Simulation summary

Within LAK on r2SCAN geometries, MgZnO2 (Pmc21) with Sb on 3.12% of the Mg sites (6.6×10²⁰ cm⁻³) (ordered alloy, periodic array of neutral dopants, at the undoped r2SCAN lattice, no spin-orbit coupling) (remark: the same calculation in HSE06 missed its lab check) is found to have a shift of the absorption onset to higher energy on filling the rigid bands of the undoped host with as many electrons of 0.746 eV, an electron optical mass (pristine host, rigid-band model, same carrier concentration) of 0.441 mₑ and a ħω_p (unscreened, undoped host in the RBA, equal electron density) of 1.44 eV.
Within ωB97M-V//r2SCAN+rVV10, the reaction O-H* + SiH3(NiPr2) → O-SiH3* + HNiPr2 (first ligand exchange) on hydroxylated m-HfO<sub>2</sub>(-111) (2.3 terminal OH, 2.3 bridging OH and 2.3 H<sub>2</sub>O per nm²) (1.31 nm² supercell) (remark: not checked against measurements) is found to have a precursor-state adsorption energy before reaction (negative = bound) of -0.80 eV, a reaction energy with both reactants and products at infinite separation of -0.21 eV and a reaction energy at the most stable site found, from separated reactants to separated products of -0.98 eV.
Within transition-state theory on PBEsol, a lone Sb adatom at a square-microfaceted A step on Hf(0001) (remark: the same calculation in r2SCAN+rVV10 missed its lab check on barriers; only a scale, as the barrier is under 3 kT) is found to have a terrace diffusion hop rate per path at 25 °C of 1.2e+11 s⁻¹, a terrace diffusion hop rate per path at 100 °C of 1.9e+11 s⁻¹, a terrace diffusion hop rate per path at 250 °C of 3.3e+11 s⁻¹ and a terrace diffusion hop rate per path at 400 °C of 4.4e+11 s⁻¹.
Iridium incorporated on the titanium sublattice in rutile titanium(IV) oxide (charge +3, spin 1, about D2h symmetry, nucleus: Ti with 6 O at 1.84 to 2.10 Å, 3.08 Å from the atom with the most spin, mean of 2 alike) was studied in HSE (remark: hardly checked against measurements for such a metal; the ground state is unsure), where its principal titanium-47 hyperfine parameter closest to zero equals -3.52 MHz, its ⁴⁷Ti hyperfine matrix eigenvalue with the second-largest absolute value equals -4.04 MHz, its largest-magnitude principal value of the ⁴⁷Ti hyperfine tensor equals -6.92 MHz and its core-polarization contribution to the ⁴⁷Ti isotropic hyperfine coupling equals -0.15 MHz.
An In atom (with a share of the trapped electrons; neighbours O at 2.10, 2.10, 2.44 and 2.47 Å; nearest metal Ga at 2.66 Å; 1.86 Å from the defect) at an O vacancy (charge 0; the missing O was bonded to 1 In and 2 Ga; nearest metals Ga at 1.6 Å, In at 1.9 Å, Ga at 2.4 Å, Zn at 2.8 Å and In at 3.6 Å) in amorphous In-Ga-Zn-O (In:Ga:Zn = 1:2:1) was studied in r²SCAN (remark: a learned potential made the glass), where its change in s-orbital occupation in the atomic sphere relative to the same atom in the defect-free structure equals 0.10.
Within rev-vdW-DF2, solid Al3Dy(Me)12 (molecular crystal, space group P21/c, 8 formula units per primitive cell) (remark: this method missed its lab check on differences between like compounds; this functional's sublimation energies depend on the pseudopotentials) is found to have a ΔE<sub>sub</sub> (static, no vibrations) of 122.2 kJ mol⁻¹, an approximate solid-to-gas enthalpy change at 298 K (static energy change − 2RT) of 117.2 kJ mol⁻¹, a cohesive energy of the crystal relative to unrelaxed molecules of 128.7 kJ mol⁻¹ and an intramolecular energy change on going from the crystal conformation to the relaxed gas-phase conformation of -6.5 kJ mol⁻¹.
An O atom (neighbours In at 2.01 Å (which has 6 O), In at 2.12 Å (6 O), In at 2.16 Å (5 O); 2.68 Å from the defect) at interstitial H (charge -1; as H on metal; nearest metals In at 1.8 Å, Zn at 1.9 Å, In at 2.8 Å, Zn at 2.9 Å and In at 2.9 Å) in a-InZnO (In:Zn = 5:1) was studied in HSE06 on r2SCAN geometries (remark: such values missed their lab check; a learned potential made the glass; usually not the lowest form at this charge), where its C_Q (e²qQ/h) of ¹⁷O equals 3.31 MHz and its asymmetry parameter of the nuclear quadrupole interaction equals 0.62.
the aqueous equilibrium [Zr(OH)4(H2O)2] + H3P2O7⁻ + H⁺ ⇌ [Zr(P2O7)(H2O)6] (ligand, in any protonation state: pyrophosphate) was studied in r2SCAN-D4/SMD//B3LYP-D4 with 12 explicit outer waters (remark: not checked against measurements, and ωB97M-V/SMD's mean absolute error on binding constants is 2.5 log units; a species often fell apart among outer waters), where its log K value for the reaction at 25 °C equals 11.6.